| Crystal | Symmetry | Case | Theory | Remark | Result |
|---|---|---|---|---|---|
| trigonal HfTaGaC | P3̄m1 | - | PET-MAD-S 1.6 (machine-learned potential) | - | c44 125.2 GPa; Hill-averaged Poisson ratio 0.231; longitudinal wave speed c_L in a polycrystal 4.994 km/s; speed of sound (shear waves, polycrystal) 2.954 km/s; Debye temperature from elastic constants 393.7 K |
| tetragonal W₅Ta | P4/mmm | (001) in-plane biaxial strain of +2% | SG4 | - | DOS within ~0.2 eV of E_F 0.380 states/eV per atom; E_strained − E_unstrained 19.87 meV/atom; average in-plane stress (tensile positive) 9.857 GPa |
| orthorhombic MoRu₂Al₆ | Fmmm | (001) in-plane biaxial strain of +0.5% | SevenNet-l3i5 (machine-learned potential) | - | E_strained − E_unstrained 0.398 meV/atom; average in-plane stress (tensile positive) 0.922 GPa |
| tetragonal Sr₃Tl | P4/mmm | - | LDA | doubtful: it relaxed to a cell whose proportions differ from the given one's by over 8% | E_form -0.3 eV per atom |
| trigonal Ca₂I₃Br | P3̄m1 | - | GGA-PBEsol | - | mean atomic volume 34 Å3/atom |
| rhombohedral W₂Co₃Cu | R3̄m | at the lattice parameters of Nb₂Co₃Cu | r²SCAN | - | bulk modulus 229 GPa |
| BiOI | - | sheet | HSE06@PBE | - | CBM depth below vacuum 4.5 eV |
| tetragonal W₂MnPtNi₂ | P4mm | - | GGA-PBEsol | not the ground state | DOS within ~0.2 eV of E_F 0.926 states/eV per atom; spin polarization near E_F 18.60 %; Hill-averaged shear modulus G_H 96.09 GPa; E_Hill 256.8 GPa; c11 487.2 GPa; c12 128.0 GPa |